Simulation summary

the TiSi₂ (010) surface (Immm) (5.1 Å thick film) was studied in DFT-r2SCAN, where its E_vac − EF equals 4.3 eV. As measured, TiSi2 (Fddd) has a work function of 3.95 eV.

Within DFT (LDA), the ordered Zr₀.₅Ti₀.₅O₂ (100) surface (P2₁) (9.7 Å thick film) is found to have a VBM depth below vacuum of 7.5 eV.

B2 CoAl was studied in DFT (LDA), where its cell volume per atom equals 11 A^3/atom.

the WRuO₄ (100) surface (Cmmm) (10.1 Å thick film) was studied in DFT-PBE (remark: doubtful: it includes the strain energy of another functional's geometry), where its γ_surf equals 1.5 J/m^2.

A neutral S vacancy (next to 2 Hf and 1 Zr) in a sheet of ordered Hf₀.₅Zr₀.₅S₂ (vs. pure elements, 36 atoms/cell) was studied in MACE-MPA-0 (machine-learned potential), where its defect formation enthalpy ΔHf equals 2.3 eV.

Within PBE0@PBE, the Ga₃PAs₂ (100) surface (Imm2) (6.0 Å thick film) is found to have an E_vac − E_CBM of 4.2 eV.

A nanosheet of ZrSnSe₄ (P2/m) (1-layer-thick film) was studied in optB88-vdW, where its cleavage energy equals 0.4 J/m^2.

Within HSE06@PBE, the GaP (110) surface (3.9 Å thick film) is found to have a calculated minimum direct energy gap of 2.824 eV. In experiments on bulk GaP (zincblende, F-43m), the smallest direct gap is 2.8 eV (0 K).

Within vdW-DF, a neutral Mg vacancy (site 3 of 3) in ordered Mg₀.₅Zn₀.₅O (Pm) (simulation box of 24 atoms) is found to have a total spin magnetic moment of the cell of 2 μB and a largest atomic spin magnetic moment of 0.489 μB.

the rhombohedral GeTe (112̄0) surface (6.3 Å thick film) was studied in DFT (LDA), where its VBM depth below vacuum equals 5.3 eV.

Within DFT-PBE, the LaYO₃ (112̄0) surface (P3m1) (7.6 Å thick film) (remark: doubtful: it includes the strain energy of another functional's geometry) is found to have a γ_surf of 1.0 J/m^2.

Within DFT-PBE, a (001) film of HfSi (about 8 Å thick, with Pd for the outermost Hf) is found to have a nearest-neighbor distance averaged over all atoms of 2.515 angstrom, a thickness d from the bottommost to the topmost atom of 6.846 angstrom and a distance from a substituted site to the nearest host atom in the film of 2.390 angstrom.